{"compound": "AuCd-type MoPt (110) surface", "system": "5.8 Å film", "method": "HSE06", "work function φ [eV]": 4.53}
{"compound": "Cd7S5Se2", "space_group": "I-4m2", "system": "Sb replacing Se (SbSe), 1 in 4", "method": "HSE06", "theoretical maximum gap around the Fermi energy [eV]": 0.852, "theoretical gap between the highest occupied and lowest unoccupied levels [eV]": 0.000}
{"compound": "ScZr2Al", "space_group": "P4/mmm", "method": "HSE06", "electronic DOS in a window of about ±0.4 eV centered on the Fermi energy [states/eV per atom]": 0.815}
{"compound": "BaHOI", "space_group": "Pnma", "system": "Y substituting for Ba, 1 in 8", "method": "r2SCAN+D3(BJ)-ATM", "M_tot per cell [Bohr magnetons]": 1}
{"compound": "La3BiS2", "space_group": "P-3m1", "method": "PBEsol", "C33 [GPa]": 102.7, "C44 [GPa]": 60.30, "VRH Poisson's ratio": 0.283, "longitudinal acoustic velocity (polycrystalline average) [km s⁻¹]": 4.249, "isotropic aggregate V_S [km s⁻¹]": 2.337, "θ_D^el [K]": 256.2}
{"compound": "Sc2CrC2", "space_group": "C2/m", "system": "Mn substituting for Cr, 1 in 6", "method": "HSE06", "remark": "doubtful: it includes the strain energy of another functional's geometry", "substitution energy [eV]": 0.76}
{"compound": "Hf4ZrSTe9", "space_group": "Cm", "system": "2D sheet, 1 layer", "method": "r2SCAN+D3(BJ)", "cleavage energy [J/m2]": 0.34}
{"compound": "In2Ga2S5Se", "space_group": "C2", "system": "(100) surface, 4.6 Å film", "method": "r2SCAN+SOC", "remark": "doubtful: it includes the strain energy of another functional's geometry", "surface energy per unit area [J/m2]": 0.35}